DFT results

tetragonal Sc3Ru2Cu (P4/mmm), Ni_Ru center, 25% Ni by r2SCAN meta-GGA => DOS within ~0.4 eV of EF 0.554 states/eV per atom
HfTiS2Se2 (Pm) by DFT-LDA (remark: doubtful: it includes the strain energy of another functional's geometry) => heat of formation -1.38 eV atom⁻¹
monoclinic CaMgAuAl(001) surface (C2/m), 22.7 Å film by HSE06 hybrid DFT (remark: doubtful) => DOS within ~0.2 eV of EF 0.357 states/eV per atom
MgZn2Se3 (I-4m2), neutral Cu interstitial, 30-atom cell, from the pure elements by DFT (PBEsol) => E_f 2.30 eV